Simulation summary

Calculations on monoclinic GeSiN2O [Cm, #8] ((001) in-plane biaxial strain of -1%) with PBE (remark: without LO-TO splitting) yield a highest-frequency Γ mode without LO–TO splitting of 961 cm-1.

Calculations on monoclinic Ga5AlP5As [Cm, #8] ((001) in-plane biaxial strain of +1%) with vdW-DF2 yield a computed lowest direct bandgap of 1.267 eV.

Calculations on orthorhombic Ho2Mn3B6 [Cmmm, #65] with PBE yield a lattice constant a of 7.433 Å, a unit-cell edge length b of 8.966 Å and a c-axis lattice parameter of 3.551 Å.

Calculations on rhombohedral Rb2NaV3F12 [R-3m, #166] with PBE+U yield a volume per atom of 16.9 Å^3/atom.

Calculations on cubic YCd [Pm-3m, #221] with r2SCAN (remark: doubtful: the average over energy may be far from the value at the Fermi level itself, and can even change the other way) yield a density of electronic states g(E) within roughly 0.2 eV on either side of the Fermi level of 0.839 states/eV per atom.

Calculations on CsCl-type rubidium fluoride with GW (G₀W₀@PBE) yield a computed band gap of 9.18 eV. Experimentally, RbF (rock salt, Fm-3m) has a band gap of 10.3 eV (mostly low-temperature values).

Calculations on rhombohedral VAlO3 [R-3, #148] with PBE (remark: doubtful: it includes the strain energy of another functional's geometry) yield a ΔE (vs. R32 phase) of -9.18 meV atom⁻¹.

With PBEsol, we obtain for orthorhombic ZrVN2 [Pmm2, #25] a computed band gap of 0.00 eV.